- Nb3Sb (space group Pm-3n): PBE density 8.979 g/cm³, mean distance to the nearest neighbour 2.724 Å, lattice constant a 5.291 Å, mean distance from Sb to its 12 nearest neighbours 2.958 Å [experiment: density = 8.83 g/cm³ (β-W), a = 5.262 Å (A15)]
- Sn2ZrHfO8 (space group P21), 2:2 superlattice: r2SCAN density 7.076 g/cm³, mean distance to the nearest neighbour 2.067 Å, lattice constant a 5.796 Å, lattice constant b 4.804 Å, lattice constant c 10.80 Å, β of the conventional cell 97.71 °
- AlInCdS4, 2D sheet: RPBE+D3 (remark: doubtful) electron affinity 3.9 eV
- iridium(IV) oxide (IrO2), 2D sheet: PBEsol calculated band gap 0.0 eV